{"formula": "Ca5AgZn4", "sg": "P4/mmm", "xc": "r²SCAN", "modulus of elasticity in shear [GPa]": 22.0, "modulus of elasticity [GPa]": 55.2, "Poisson's coefficient ν": 0.25, "ρ_calc [g cm⁻³]": 3.86, "K [GPa]": 37.3, "elastic anisotropy (universal index)": 0.62}
{"formula": "Ba3ScSb3", "sg": "P21/c", "xc": "r2SCAN+rVV10", "modulus of elasticity in shear [GPa]": 14.8, "modulus of elasticity [GPa]": 38.2, "Poisson's coefficient ν": 0.29, "ρ_calc [g cm⁻³]": 4.80, "K [GPa]": 30.5, "elastic anisotropy (universal index)": 0.15}